compound  theory  r(Pt-F), leaving ligand, reactant geometry [Å]  total Wiberg-Mayer bond order to the leaving ligand  relaxed force constant of the bond that breaks [N/m]  total Bader charge of the departing ligand in the reactant complex [e]  unrelaxed electronic dissociation energy [kJ mol⁻¹]
the gas-phase reaction PtF → Pt + F  PBE0-D3(BJ)  1.880  0.74  385  -0.57  340